First-principles data

At the PBEsol level, monoclinic FeKSSe in Cc, No. 9 (+3.6% biaxial strain in the (001) plane) (remark: not the ground state) shows an electronic density of states near the Fermi level (within about 0.2 eV) of 0.484 states/eV per atom, a spin polarization ratio near the Fermi energy of 44.87 %, a largest atomic spin magnetic moment of 2.270 μB, an E_strain of 7.731 meV/atom and an average of the two in-plane principal stresses (tension taken as positive) of 1.284 GPa. At the PBEsol level, trigonal AuCuSn2 in P-3m1, No. 164 shows an electronic density of states near the Fermi level (within about 0.2 eV) of 0.321 states/eV per atom and an average Fermi velocity of 11.36 10⁵ m/s. At the LDA level, hexagonal Bi3In2Sb in P-6m2, No. 187 (remark: doubtful) shows an electronic density of states near the Fermi level (within about 0.2 eV) of 0.611 states/eV per atom. At the WC level, AgCuPdBi in F-43m shows an electronic density of states near the Fermi level (within about 0.2 eV) of 0.267 states/eV per atom and an average Fermi velocity of 7.981 10⁵ m/s. According to LDA, Mn3PtNi2Sb3 in P3m1 has an electronic density of states near the Fermi level (within about 0.2 eV) of 0.247 states/eV per atom, a spin polarization ratio near the Fermi energy of 95.37 % and a largest atomic spin magnetic moment of 3.841 μB. According to r2SCAN, hexagonal Si2TaTi in P-6m2, No. 187 (+2.25% shear strain between [11-20] and [0001]) has an electronic density of states near the Fermi level (within about 0.2 eV) of 0.397 states/eV per atom, an average Fermi velocity of 7.001 10⁵ m/s, an E_strain of 2.957 meV/atom and a tangential stress of 2.726 GPa. At the LDA+SOC level, hexagonal NZr in P6_3/mmc, No. 194 (-1% uniaxial strain along [0001]) shows an electronic density of states near the Fermi level (within about 0.2 eV) of 0.355 states/eV per atom and an average Fermi velocity of 4.628 10⁵ m/s. At the LDA level, Fe2PdNi in P3m1 shows an electronic density of states near the Fermi level (within about 0.2 eV) of 1.033 states/eV per atom, an average Fermi velocity of 2.795 10⁵ m/s, a spin polarization ratio near the Fermi energy of -56.84 % and a largest atomic spin magnetic moment of 2.603 μB. According to r2SCAN, SrEu3O4 in Pm-3m (on the lattice of BaEu3O4) has an electronic density of states near the Fermi level (within about 0.2 eV) of 0.349 states/eV per atom, a spin polarization ratio near the Fermi energy of 93.58 % and a largest atomic spin magnetic moment of 6.715 μB. According to r2SCAN, Co2Cu3Al5 in P4/mmm (remark: doubtful: the k-mesh, or the interpolation on it, may be too coarse) has an electronic density of states near the Fermi level (within about 0.2 eV) of 0.250 states/eV per atom and a spin polarization ratio near the Fermi energy of 13.42 %. At the PBEsol level, MgTiB4 in Pmmm shows an electronic density of states near the Fermi level (within about 0.2 eV) of 0.306 states/eV per atom. According to PBE, monoclinic C5Nb2Ta3 in Cm, No. 8 has an electronic density of states near the Fermi level (within about 0.2 eV) of 0.811 states/eV per atom. According to PBEsol, orthorhombic CN4Nb3V2 in Amm2, No. 38 (+4.5% biaxial strain in the (010) plane, other dimensions held) has an electronic density of states near the Fermi level (within about 0.2 eV) of 0.436 states/eV per atom, an E_strain of 91.98 meV/atom and an average of the two in-plane principal stresses (tension taken as positive) of 30.26 GPa. According to PBEsol, TiNiSi2 in P4/mmm (+0.8% uniaxial strain along [001]) has an electronic density of states near the Fermi level (within about 0.2 eV) of 0.485 states/eV per atom, an average Fermi velocity of 4.251 10⁵ m/s, an E_strain of 0.470 meV/atom and a uniaxial normal stress (compression negative) of 1.653 GPa. According to PBE, orthorhombic Ag3Bi2In3 in Pmm2, No. 25 (at 4 GPa) has an electronic density of states near the Fermi level (within about 0.2 eV) of 0.413 states/eV per atom. According to PBEsol, rock salt OSm (at 12 GPa) has an electronic density of states near the Fermi level (within about 0.2 eV) of 3.469 states/eV per atom, an average Fermi velocity of 0.678 10⁵ m/s, a spin polarization ratio near the Fermi energy of 95.19 % and a largest atomic spin magnetic moment of 5.570 μB. According to optB86b-vdW, orthorhombic CoGeNiSi in Pmm2, No. 25 (-1% biaxial strain in the (100) plane) (remark: doubtful: it relaxed to a cell whose proportions differ from the given one's by over 8%) has an electronic density of states near the Fermi level (within about 0.2 eV) of 0.568 states/eV per atom, an average Fermi velocity of 3.071 10⁵ m/s, an E_strain of 1.235 meV/atom and an average of the two in-plane principal stresses (tension taken as positive) of -1.585 GPa. At the AM05 level, monoclinic As2BaPd2 in C2/m, No. 12 shows an electronic density of states near the Fermi level (within about 0.2 eV) of 0.476 states/eV per atom. At the LDA level, L12 Pt3Y shows an electronic density of states near the Fermi level (within about 0.2 eV) of 0.663 states/eV per atom and an average Fermi velocity of 4.160 10⁵ m/s. According to SCAN, monoclinic IIn4SSe2 in Cm, No. 8 (at 4 GPa) has an electronic density of states near the Fermi level (within about 0.2 eV) of 0.372 states/eV per atom. According to r2SCAN, monoclinic Ni3Sn4 in C2/m, No. 12 (+1.6% biaxial strain in the (010) plane) has an electronic density of states near the Fermi level (within about 0.2 eV) of 0.371 states/eV per atom. At the LDA level, Lu in Fm-3m shows an electronic density of states near the Fermi level (within about 0.2 eV) of 1.344 states/eV per atom and an average Fermi velocity of 3.737 10⁵ m/s. According to vdW-DF-cx, NbReSe4 in P-6m2 has an electronic density of states near the Fermi level (within about 0.2 eV) of 0.735 states/eV per atom. According to LAK, WMoAgAl5 in P4/mmm (+2.4% biaxial strain in the (100) plane) has an electronic density of states near the Fermi level (within about 0.2 eV) of 0.128 states/eV per atom. In the lab, Pd3Fe (Pm-3m) shows an ordered moment of 3 μB (for Fe, atomically ordered, neutron diffraction). At the optB88-vdW level, L12 Pd3Fe in Pm-3m shows an electronic density of states near the Fermi level (within about 0.2 eV) of 0.875 states/eV per atom, a spin polarization ratio near the Fermi energy of -52.90 % and a largest atomic spin magnetic moment of 3.351 μB. According to PBE, orthorhombic LaNiZn2 in Cmmm, No. 65 (+2.4% uniaxial strain along [010]) has an electronic density of states near the Fermi level (within about 0.2 eV) of 0.632 states/eV per atom. According to r2SCAN, Ta2N in P-3m1 (-3.6% uniaxial strain along [0001]) has an electronic density of states near the Fermi level (within about 0.2 eV) of 0.342 states/eV per atom and an average Fermi velocity of 6.982 10⁵ m/s. According to PBEsol, La3Tl in Pm-3m has an electronic density of states near the Fermi level (within about 0.2 eV) of 1.332 states/eV per atom and an average Fermi velocity of 2.944 10⁵ m/s. At the rev-vdW-DF2 level, 3R-S2Ta shows an electronic density of states near the Fermi level (within about 0.2 eV) of 0.779 states/eV per atom and an average Fermi velocity of 2.610 10⁵ m/s. At the PBE level, Mn6PtNiN2 in P4/mmm (+2.4% biaxial strain in the (001) plane) shows an electronic density of states near the Fermi level (within about 0.2 eV) of 1.217 states/eV per atom. According to PBE+D2, 4H-Ag in P63/mmc (started as P63/mmc) has an electronic density of states near the Fermi level (within about 0.2 eV) of 0.280 states/eV per atom and an average Fermi velocity of 13.54 10⁵ m/s. According to SCAN, rhombohedral AsBGaSb in R3m, No. 160 (at 1 GPa) has an electronic density of states near the Fermi level (within about 0.2 eV) of 0.320 states/eV per atom.